DFT results

crystal, symmetry, system, theory, DOS near E_F (about ±0.2 eV) [states/eV per atom]
ordered In0.75Ga0.25As, "I4/mmm, no. 139", P = 1 GPa, HSE06 hybrid DFT, 0.504